DFT results

| compound | space group | theory | direct absorption onset at α = 1 μm⁻¹ [eV] | calculated absorption onset energy minus bandgap [eV] | direct absorption onset at α = 10 μm⁻¹ [eV] | direct absorption coefficient at 589 nm [per μm] | ideal solar cell efficiency for a 0.5 μm thick absorber with direct absorption only [%] |
|---|---|---|---|---|---|---|---|
| CsAgBi2O4 | C2/m | r2SCAN+rVV10 shifted to the HSE06 gap | 3.23 | 0.27 | 4.13 | 0.00 | 2.4 |
| Ca7H12Cl2 | P-6 | r2SCAN shifted to the HSE06 gap | 5.01 | 0.18 | 5.18 | 0.00 | 0.0 |
| Li2SrSiS4 | I-42m | r2SCAN shifted to the HSE06 gap | 4.86 | 1.08 | 5.11 | 0.00 | 0.0 |
| cadmium orthoborate | Pnnm | r2SCAN shifted to the HSE06 gap | 4.54 | 1.31 | 5.69 | 0.00 | 0.0 |
| C20H12Cd3N14S6 | P-1 | r2SCAN+rVV10 shifted to the HSE06 gap | 3.35 | 0.07 | 4.03 | 0.00 | 1.9 |
| ammonium pentazolate | Pcca | r2SCAN+rVV10 shifted to the HSE06 gap | 7.51 | 0.34 | 7.78 | 0.00 | 0.0 |
| double perovskite Gd2ZnTiO6 | - | r2SCAN shifted to the HSE06 gap | 4.84 | 0.05 | 5.03 | 0.00 | 0.0 |
| C7H7BrN2O | P2_1 | r2SCAN+rVV10 shifted to the HSE06 gap | 4.79 | 0.20 | 4.80 | 0.00 | 0.0 |